DFT results

crystal, system, method, remark, result
OH-terminated α-cristobalite SiO₂(101) with 4.9 single Si-OH groups per nm², "band of the symmetric C-H stretch of CH3 bonded to N (6 modes per cell) at the reacting site after the step B-O-H* + Hf(NMe2)4 → B-O-Hf(NMe2)3* + HNMe2 (earlier: BCl3 binds at O-H and loses Cl as HCl, then H2O replaces the grafted group's Cl with OH, releasing HCl (twice)), A_cell = 1.6 nm²", r2SCAN+rVV10, such values missed their lab check in r2SCAN+rVV10; the product may have lower forms, position of the band's lowest-lying mode in the harmonic approximation 2925 cm^-1; harmonic wavenumber of the highest mode in the band 2947 cm^-1
bare Ir(111), "band of the umbrella of CH3 bonded to N (mixed with the antisymmetric deformation of CH3 bonded to Si; 2 modes per cell) at the reacting site before the step SiMe3* → SiMe2* + Me* (earlier: SiMe3(NMe2) dissociates at its bond to NMe2), 1.0 nm² cell", r2SCAN+rVV10, such values missed their lab check in r2SCAN+rVV10, position of the band's lowest-lying mode in the harmonic approximation 1409 cm^-1; harmonic wavenumber of the highest mode in the band 1439 cm^-1
bare InAs(110), "band of the antisymmetric C-H stretch of CH3 bonded to N (2 modes per cell) at the reacting site after the step SiMe3(NMe2) → SiMe3* + NMe2*, A_cell = 1.6 nm²", r2SCAN+rVV10, the product may have lower forms, position of the band's lowest-lying mode in the harmonic approximation 3033 cm^-1; harmonic wavenumber of the highest mode in the band 3046 cm^-1; ν̃_harm (E ⊥ surface) 3036 cm^-1; harmonic wavenumber for an electric field parallel to the surface 3043 cm^-1
Al(111) with no preadsorbed species, "band of the antisymmetric C-H stretch of CH2 bonded to C and Ru (2 modes per cell) at the reacting site after the step Ru(dmbd)(CO)3 → Ru(dmbd)(CO)2* + CO* (dmbd = 2,3-dimethylbutadiene), A_cell = 1.1 nm²", r2SCAN+rVV10, such values missed their lab check in r2SCAN+rVV10; the product may have lower forms, position of the band's lowest-lying mode in the harmonic approximation 3163 cm^-1; harmonic wavenumber of the highest mode in the band 3190 cm^-1
Ru(0001) surface with a (2×2) overlayer of O in hcp hollows at 0.25 ML coverage, "band of the bend of CH bonded to two C and Ru (the 3rd highest in wavenumber of 7 such; 2 modes per cell) at the reacting site after the step RuCp2 → Ru(C5H5)* + C5H5*, A_cell = 1.0 nm²", r2SCAN+rVV10, such values missed their lab check in r2SCAN+rVV10; the product may have lower forms, position of the band's lowest-lying mode in the harmonic approximation 1244 cm^-1; harmonic wavenumber of the highest mode in the band 1272 cm^-1
AlN(101̄0) with 1 ML NH₂ atop surface Al and 1 ML H atop surface N (one per site), "band of the Al-N stretch of NH2 bonded to Al (2 modes per cell) at the reacting site after the step N-H* + Hf(NMe2)4 → N-Hf(NMe2)3* + HNMe2, A_cell = 0.9 nm²", r2SCAN+rVV10, noisy force constants; the product may have lower forms, position of the band's lowest-lying mode in the harmonic approximation 718 cm^-1; harmonic wavenumber of the highest mode in the band 743 cm^-1
amorphous InGaZnO4 with 6.9 OH per nm², "band of the antisymmetric deformation of CH3 bonded to Ga (2 modes per cell) at the reacting site after the step O-GaMe2* + H2O → O-GaMe(OH)* + CH4 (earlier: GaMe3 binds at O-H and loses Me as CH4), 1.2 nm² cell", r2SCAN+rVV10, "such values missed their lab check in r2SCAN+rVV10; one small patch, and a learned potential made the glass; the product may have lower forms", position of the band's lowest-lying mode in the harmonic approximation 1448 cm^-1; harmonic wavenumber of the highest mode in the band 1453 cm^-1
hydroxylated α-Al₂O₃(0001) with a bridging OH density of 15.3 nm⁻², "band of the symmetric C-H stretch of CH3 bonded to Si (3 modes per cell) at the reacting site before the step O-SiMe3* + TiCl4 → O-TiCl3* + SiMe3Cl (earlier: SiMe3(NMe2) binds at O-H and loses NMe2 as HNMe2), A_cell = 1.4 nm²", r2SCAN+rVV10, such values missed their lab check in r2SCAN+rVV10, position of the band's lowest-lying mode in the harmonic approximation 2993 cm^-1; harmonic wavenumber of the highest mode in the band 3003 cm^-1
(111) surface of TiN with every site of the next N layer taken by NH, "band of the N-H stretch of weakly hydrogen-bonded NH bonded to three Ti (4 modes per cell) at the reacting site after the step N-H* + MoO2Cl2 → N-MoO2Cl* + HCl, A_cell = 0.9 nm²", r2SCAN+rVV10, such values missed their lab check in r2SCAN+rVV10; an idealized termination; the product may have lower forms, position of the band's lowest-lying mode in the harmonic approximation 3458 cm^-1; harmonic wavenumber of the highest mode in the band 3471 cm^-1
W(110) with no preadsorbed species, "band of the skeletal bend at C bonded to three C and Ru (the 2nd highest in wavenumber of 3 such; 2 modes per cell) at the reacting site after the step Ru(dmbd)(CO)3 → Ru(dmbd)(CO)2* + CO* (dmbd = 2,3-dimethylbutadiene), A_cell = 1.1 nm²", r2SCAN+rVV10, such values missed their lab check in r2SCAN+rVV10; the product may have lower forms, position of the band's lowest-lying mode in the harmonic approximation 484 cm^-1; harmonic wavenumber of the highest mode in the band 494 cm^-1
(0001) surface of β-Si₃N₄ bearing 6.0 NH₂ and 6.0 NH per square nanometer, "band of the Si-N stretch of NH2 bonded to Si (mixed with the motion of the slab's own bonds; 2 modes per cell) at the reacting site after the step N-H* + Ru(EtCp)(dmpd) → N-Ru(EtCp)* + Hdmpd (dmpd = 2,4-dimethylpentadienyl), A_cell = 1.5 nm²", r2SCAN+rVV10, such values missed their lab check in r2SCAN+rVV10; the product may have lower forms, position of the band's lowest-lying mode in the harmonic approximation 855 cm^-1; harmonic wavenumber of the highest mode in the band 861 cm^-1
"fluorinated hexagonal La2O3(0001), with 15.0 F per nm²", "band of the antisymmetric La-F stretch of F bonded to three La (mixed with the antisymmetric La-F stretch of F bonded to four La; La-F stretch of F bonded to three La; 4 modes per cell), 1.2 nm² cell", r2SCAN+rVV10, "such values missed their lab check in r2SCAN+rVV10; one of several forms of this termination; less sure, as it couples to atoms that were held", position of the band's lowest-lying mode in the harmonic approximation 304 cm^-1; harmonic wavenumber of the highest mode in the band 341 cm^-1; ν̃_harm (E ⊥ surface) 335 cm^-1; harmonic wavenumber for an electric field parallel to the surface 319 cm^-1